Computed values

[AM05] monoclinic Sr3Au4Al2 (space group C2/m), Ag atom occupying an Au lattice site (3-fold site), on 1 of 12 sublattice sites (remark: doubtful: it includes the strain energy of another functional's geometry): substitutional energy = 0.9 eV
[r²SCAN+SOC] MgWRh6 (space group P4/mmm), Mo substituting for W, 1 in 4 (remark: doubtful: it includes the strain energy of another functional's geometry): substitutional energy = 0.1 eV
[GGA-PBEsol] rhombohedral InAl2BP4 (space group R3m), Si atom occupying an Al lattice site (site 1 of 2), on 1 of 8 sublattice sites: substitutional energy = 1.2 eV
[BEEF-vdW] V4PS8 (space group F-43m), Cr substituting for V, 1 in 8 (remark: doubtful: it includes the strain energy of another functional's geometry): substitutional energy = 0.5 eV
[MACE-MPA-0 (machine-learned potential)] HfRuCoAl (space group F-43m), Ga substituting for Al, 1 in 8: substitutional energy = 0.5 eV
[HSE] tetragonal ZnSb2 (space group P43212), Cd atom occupying a Zn lattice site, on 1 of 8 sublattice sites (remark: doubtful: it includes the strain energy of another functional's geometry): substitutional energy = 0.1 eV
[HSE] tetragonal TiNb2Si2 (space group P4/mbm), In atom occupying a Si lattice site, on 1 of 12 sublattice sites: substitutional energy = 2.9 eV
[HSE] orthorhombic Pt5Al (space group Cmmm), Co atom occupying a Pt lattice site (site 1 of 3), on 1 of 30 sublattice sites (remark: doubtful: it includes the strain energy of another functional's geometry): substitutional energy = -1.2 eV
[r²SCAN+SOC] cubic Zr6AuGa (space group Pm-3), Al atom occupying a Ga lattice site, on 1 of 4 sublattice sites: substitutional energy = 0.3 eV
[HSE] β-Y2Si2O7, Zn atom occupying a Si lattice site, on 1 of 6 sublattice sites: substitutional energy = 10.1 eV
[r²SCAN+D3(BJ)] cubic V3Mo (space group Fm-3m), W atom occupying a Mo lattice site, on 1 of 8 sublattice sites: substitutional energy = 0.1 eV
[PET-MAD-S 1.6 (machine-learned potential)] trigonal Zn4S2SeTe (space group P3m1), Br atom occupying a Te lattice site (site 1 of 2), on 1 of 8 sublattice sites: substitutional energy = -0.4 eV
[SevenNet-0 (machine-learned potential)] triclinic Pt4SSe6Te (space group P1), As atom occupying a S lattice site, on 1 of 4 sublattice sites (remark: doubtful: it includes the strain energy of another functional's geometry): substitutional energy = 0.0 eV
[PET-OMat-S (machine-learned potential)] hexagonal PdAuAg6 (space group P-6m2), Cu atom occupying an Au lattice site, on 1 of 6 sublattice sites: substitutional energy = 0.5 eV
[r²SCAN+rVV10] Li2PdTeO6 (space group R3), As substituting for Te, 1 in 4: substitutional energy = 0.7 eV
[r²SCAN] trigonal Ta4NbCN4 (space group P3m1), Mo atom occupying a Nb lattice site, on 1 of 4 sublattice sites: substitutional energy = 0.4 eV
[r²SCAN] monoclinic Fe4CoPt3 (space group C2/m), Ag atom occupying a Pt lattice site (next to 4 Co and 8 Fe), on 1 of 12 sublattice sites (remark: doubtful: the cells may differ in a second way, such as a distortion that only some of them made, so their differences needn't come from the stated change): substitutional energy = 1.4 eV
[r²SCAN+rVV10] Heusler VNi2Al, Cu atom occupying a Ni lattice site, on 1 of 16 sublattice sites: substitutional energy = 0.6 eV
[r²SCAN+rVV10] monoclinic FeCo2NiB4 (space group Pm), Ga atom occupying a B lattice site (site 3 of 4), on 1 of 16 sublattice sites: substitutional energy = 2.8 eV
[mBEEF] trigonal Mg2SiO4 (space group P-3m1), As atom occupying a Si lattice site, on 1 of 6 sublattice sites (remark: doubtful: it includes the strain energy of another functional's geometry): substitutional energy = 6.6 eV
[HSE] tetragonal Sc2Sn3Bi (space group I41/amd), Ge atom occupying a Sn lattice site (next to 2 Bi, 6 Sc and 4 Sn), on 1 of 12 sublattice sites: substitutional energy = 0.1 eV
[r²SCAN+rVV10] cubic IrRh3 (space group Pm-3m), Co atom occupying a Rh lattice site, on 1 of 24 sublattice sites (remark: doubtful: it includes the strain energy of another functional's geometry): substitutional energy = 0.2 eV
[BEEF-vdW] cubic Pd13Te3 (space group Fd-3m), S atom occupying a Te lattice site (site 2 of 2), on 1 of 6 sublattice sites (remark: doubtful: it includes the strain energy of another functional's geometry): substitutional energy = 0.9 eV
[r²SCAN+rVV10] hexagonal FePdNi6 (space group P-6m2), Mn atom occupying a Ni lattice site (site 1 of 2), on 1 of 18 sublattice sites (remark: doubtful: it includes the strain energy of another functional's geometry): substitutional energy = -0.6 eV